Computed values

With r2SCAN+rVV10//rev-vdW-DF2, we obtain for adsorbed SiH2Br on Sc–Si-terminated ScSi(010) (lattice constants ordered c < a < b) (remark: the same calculation in rev-vdW-DF2 missed its lab check; a bond is so stretched that an adsorbate may be little more than its pieces; some starts fell apart, so it may be short-lived) a formation energy w.r.t. SiH4(g) + HBr(g) + H2(g) of -2.79 eV.

With HISS, we obtain for N_O in low-density a-InGaZnO4 (5.24 g/cm³) (original site bonds O–Ga 1.83 Å, O–Zn 1.98 Å, O–In 2.05 Å, E_F = E_CBM, chemical potentials from ½N2 and ½O2) (remark: a learned potential made the glass; not checked against measurements, and a related check on crystals missed; one site in one model) an E_f (q = +1) of 7.30 eV and an E_f (q = -1) of 3.54 eV.

Calculations on interstitial O in amorphous In-Ga-Zn oxide (In:Ga:Zn = 5:1:6) (at a site where it rests at charge 0 as a peroxide ion, with O bonded to Ga at 1.88 Å, In at 2.37 Å, and O bonded to Zn at 2.01 Å, Zn at 2.12 Å, In at 2.36 Å, Fermi level at the conduction band minimum, against ½O2) with HSE06 (relaxed in HSE06) (remark: a learned potential made the glass; not checked against measurements, and a related check on crystals missed; one site in one model) yield an E_f (q = 0) of 1.38 eV.

With rev-vdW-DF2, we obtain for SiF3 on Si-terminated tetragonal MoSi2(112) with 7.3 preadsorbed Si atoms/nm² (slab cell with a surface area of 1.24 nm²) (remark: this method missed its lab check on clean surfaces; the surface itself rearranges; the layer rearranges into a lower form than its reference; the search may have missed a lower arrangement of the layer) a formation energy w.r.t. HF(g) + SiH4(g) + H2(g) of -4.51 eV and an E_ads − E_ads(clean surface), positive if weaker of 0.11 eV.

With hybrid DFT (HSE06), we obtain for amorphous indium gallium zinc oxide (In:Ga:Zn = 3:1:1 in atomic ratio) with interstitial oxygen (at a site where it rests at charge 0 as a peroxide ion, with O bonded to In at 2.26 Å, In at 2.29 Å, In at 2.31 Å, and O bonded to In at 2.27 Å, In at 2.28 Å, Fermi level at the conduction band minimum, against ½O2) (remark: a learned potential made the glass; not checked against measurements, and a related check on crystals missed; a single hole may be bound too weakly; one site in one model) an E_f (q = -1) of 0.53 eV.

With HISS, we obtain for Cl_O in amorphous In-Ga oxide (In:Ga = 3:1) (site: O, original coordination: 2 Ga (1.89, 1.98 Å) + 2 In (2.15, 2.45 Å), Fermi level: CBM, reference states: ½Cl2 and ½O2) (remark: a learned potential made the glass; not checked against measurements; one site in one model) an E_f (q = +1) of 2.63 eV.

Calculations on CCH2CH2CCCH2CHC adsorbed on O-precovered Ir(211) with 3.7 O atoms per nm² (slab cell with a surface area of 1.09 nm²) with optB88-vdW//rev-vdW-DF2 (remark: the same calculation in rev-vdW-DF2 missed its lab check on clean surfaces; the layer rearranges into a higher form than its reference, and a lower one may exist) yield a formation energy referenced to gas-phase CH4 and H2 of 7.80 eV and an E_ads − E_ads(clean surface), positive if weaker of 1.53 eV.

Calculations on a substitutional H on an O site in amorphous indium zinc oxide (In/Zn = 5/1) (mean across sites, E_F at CBM, reservoirs ½O2 and ½H2) with HISS (remark: a learned potential made the glass; not checked against measurements) yield an E_f (q = +1) of 3.04 eV.

Calculations on cyclo[C(CHC)CHCHCHCH] adsorbed on Mo(110) with RPBE//rev-vdW-DF2 (remark: the same calculation in rev-vdW-DF2 missed its lab check) yield a formation energy referenced to gas-phase CH4 and H2 of 7.74 eV.

Calculations on Cl interstitial in amorphous Ga-Zn-O (Ga:Zn = 5:1) (site where it sits as a chloride ion in charge state -1, Cl bonded to Ga at 2.42 Å and Zn at 2.52 Å, E_F at the CBM, relative to ½Cl2) with HSE06 (relaxed in HSE06) (remark: a learned potential made the glass; not checked against measurements; one site in one model) yield an E_f (q = -1) of -0.92 eV.

With rev-vdW-DF2, we obtain for Al(N(CH3)2)(acac) adsorbed on Al/Rh-terminated RhAl(110) (acac: acetylacetonate) (remark: this method missed its lab check) a formation energy with Al(s), CH4(g), H2O(g), NH3(g) and H2(g) as reference species of 2.78 eV.

With r2SCAN+rVV10//rev-vdW-DF2, we obtain for Al(C2H5)(acac) adsorbed on Al-terminated θ-CuAl2(001) (acac: acetylacetonate) (remark: the same calculation in rev-vdW-DF2 missed its lab check) an E_f (vs. Al(s), CH4(g), H2O(g), H2(g)) of 3.81 eV.